[PBEsol] AuCu₂Sn₃ in R3̄: calculated band-gap energy = 0.00 eV
[HISS+SOC] ScTaO₄ (scandium tantalate) in P2/m, atomically thin sheet, 2L: calculated band-gap energy = 5.89 eV
[r2SCAN] Ti₄CrN₄ in I4/m: calculated band-gap energy = 0.00 eV
[BEEF-vdW] Y₃Co(001) slab in Pnma, t_film = 9.3 Å: calculated band-gap energy = 0.00 eV [experiment: bulk Y3Co (Pnma): band gap 0 eV (a metal, no gap)]